First-principles data

When TaW3Se8 (Pmm2, #25) is calculated with LDA, the electronic density of states near the Fermi level (within about 0.4 eV) is 0.263 states/eV per atom.
When ZrWCS (P-6m2, #187) is calculated with PBEsol, the electronic density of states near the Fermi level (within about 0.4 eV) is 0.426 states/eV per atom.
We ran LDA on Co3NiSi8 (Pm-3m) (remark: doubtful) and found that its electronic density of states near the Fermi level (within about 0.4 eV) is 0.291 states/eV per atom.
We ran PBE on a neutral vacant Ge site in Sn3Ge (P-4m2, #115) (-1.6% biaxial strain in the (001) plane, 32-atom supercell) and found that its electronic density of states near the Fermi level (within about 0.4 eV) is 0.314 states/eV per atom.
When a 2D form of TaNbW2S8 is calculated with PBE, the electronic density of states near the Fermi level (within about 0.4 eV) is 0.421 states/eV per atom and the E_mix (reference: NbWS4 and TaWS4 sheets of the same type) is -0.354 meV/atom.
We ran PBE on Hf5Zr (P-6m2, #187) and found that its electronic density of states near the Fermi level (within about 0.4 eV) is 0.877 states/eV per atom.
We ran PBEsol on W3MoRu2 (Amm2) (remark: doubtful: the average over energy may be far from the value at the Fermi level itself, and can even change the other way) and found that its electronic density of states near the Fermi level (within about 0.4 eV) is 0.826 states/eV per atom.
When a Pb substitutional on In in Li2PdIn (F-43m, #216) (1 in every 8 substituted) is calculated with vdW-DF-C09 (remark: doubtful), the electronic density of states near the Fermi level (within about 0.4 eV) is 0.358 states/eV per atom.
We ran r²SCAN+rVV10 on W3NbSe2Te6 (Pm) and found that its electronic density of states near the Fermi level (within about 0.4 eV) is 0.280 states/eV per atom.
When a neutral vacant Ti site (next to 4 C and 2 N) in Ti3CN2 (I4/mmm, #139) (supercell size: 30 atoms) is calculated with LDA, the electronic density of states near the Fermi level (within about 0.4 eV) is 0.316 states/eV per atom.
When a neutral vacant Ge site (site 2 of 2) in Sn3CGe2 (P3m1, #156) (supercell size: 24 atoms) is calculated with PBEsol, the electronic density of states near the Fermi level (within about 0.4 eV) is 0.314 states/eV per atom.
We ran vdW-DF-C09 on a Sn substitutional on Ga (14-fold site) in Li2RhPtGa4 (R-3m, #166) (+2% biaxial strain in the (0001) plane (cubic {111}), 1 in 16 substituted) and found that its electronic density of states near the Fermi level (within about 0.4 eV) is 0.312 states/eV per atom.
We ran PBE on a Zr substitutional on Ca in LiCa2Mg (Fm-3m, #225) (1 in every 16 substituted) and found that its electronic density of states near the Fermi level (within about 0.4 eV) is 0.938 states/eV per atom.
We ran PBEsol on a Co substitutional on Cu in LaCuGa3 (I4mm, #107) (1 in every 5 substituted) and found that its electronic density of states near the Fermi level (within about 0.4 eV) is 0.383 states/eV per atom.
We ran LDA on a neutral vacant Ni site (site 2 of 2) in CoNi3Si8 (Pmmm, #47) (supercell size: 24 atoms) and found that its electronic density of states near the Fermi level (within about 0.4 eV) is 0.257 states/eV per atom.
We ran PBEsol on ThSi2-type BaGe2 (I41/amd, #141) and found that its electronic density of states near the Fermi level (within about 0.4 eV) is 0.373 states/eV per atom.
We ran PBEsol+D3(BJ) on a Cl substitutional on C in Ca2Si3C (R32, #155) (1 in every 4 substituted) and found that its electronic density of states near the Fermi level (within about 0.4 eV) is 0.345 states/eV per atom.
We ran PBE on the (010) facet of 1T'-TaTe2 (C2/m, #12) (7.2-Å-thick slab) and found that its electronic density of states near the Fermi level (within about 0.4 eV) is 0.502 states/eV per atom.
When a neutral vacant C site in Hf2CN (R-3m, #166) (supercell size: 28 atoms) is calculated with revTPSS, the electronic density of states near the Fermi level (within about 0.4 eV) is 0.247 states/eV per atom.
When an Au substitutional on Ni (site 7 of 8) in Ni8GeSi3 (Pm, #6) (12.5% Au-doped) is calculated with PBE, the electronic density of states near the Fermi level (within about 0.4 eV) is 0.448 states/eV per atom.
When an In substitutional on vanadium in B2 MnV (1 in every 16 substituted) is calculated with TPSS, the electronic density of states near the Fermi level (within about 0.4 eV) is 0.519 states/eV per atom.
We ran LAK on Ir2PtPdSi4 (Pm, #6) and found that its electronic density of states near the Fermi level (within about 0.4 eV) is 0.152 states/eV per atom.
We ran PBE+D3(BJ) on a neutral vacant W site (site 2 of 2) in TaW2MoSe8 (Pmm2, #25) (supercell size: 24 atoms) and found that its electronic density of states near the Fermi level (within about 0.4 eV) is 0.585 states/eV per atom.
We ran PBEsol on Ga substituting for Au in AuSb2 (Pa-3) (1 in 8) and found that its electronic density of states near the Fermi level (within about 0.4 eV) is 0.374 states/eV per atom.